Simulation summary

Within HSE, the (11-20) surface of O3-NaTiS2 (space group R-3m) (13.9 Å film) (remark: doubtful: it includes the strain energy of another functional's geometry) is found to have a surface energy of 0.34 J/m2.

A neutral Se vacancy (next to 2 Sr and 3 Y) in AgYSrSe3 (space group #12) (36-atom cell, from the pure elements) was studied in PET-MAD-S 1.6 (machine-learned potential), where its defect formation energy equals 3.66 eV.

Within GGA-PBEsol, a (100) slab of Ba2SbSnP (space group #11) (22.1 Å film) is found to have an electron affinity of 2.87 eV.

Hf2AlB6 (space group P6/mmm) was studied in r²SCAN, where its density of states within about 0.2 eV of the Fermi level equals 0.133 states/eV per atom.

Within WC, a neutral C interstitial in CoV5 (space group #65) (36-atom cell) is found to have a density of states within about 0.4 eV of the Fermi level of 1.076 states/eV per atom.

Within r²SCAN, a neutral Rh-on-Zn antisite (next to 4 Rh and 4 Zn) in Zn5Rh5Sr2 (space group #47) (24-atom cell) is found to have a density of states within about 0.4 eV of the Fermi level of 0.743 states/eV per atom.

Within r2SCAN+SOC, C substituting for Si in B20 NiSi (space group P213) (1 in 16) is found to have a density of states within about 0.4 eV of the Fermi level of 0.292 states/eV per atom.

Within LDA, a Sb-for-Mg substitution in β-NaFeO2-type magnesium silicon nitride (1 in 8) is found to have a net spin moment of the cell of 1 μB and a largest spin moment on one atom of 0.723 μB.